Computed values

compound  system  theory  remark  result
La interstitial in a-SiO2  in the +3 charge state, mean over the most stable site of each cell  r²SCAN  a learned potential made the glass  La Bader charge 2.34 e; net spin moment 0 μB
hexagonal La2O3  Sb replacing La (Sb_La), q = -2, 4-fold coordinated O site, host O–La bond lengths 2.37–2.45 Å  r²SCAN  -  Bader charge of one La atom 4.2 Å from the defect center 2.06 e; Bader charge of one La atom 4.4 Å from the defect center 2.08 e; Bader charge of one O atom 4.7 Å from the defect center -1.41 e; Bader charge of one La atom 5.3 Å from the defect center 2.07 e; Bader charge of one La atom 5.5 Å from the defect center 2.07 e